{"compound": "In2GaN2As", "space_group": "Imm2", "method": "DFT-PBEsol", "remark": "without LO-TO splitting", "highest zone-center phonon frequency [cm⁻¹]": 560}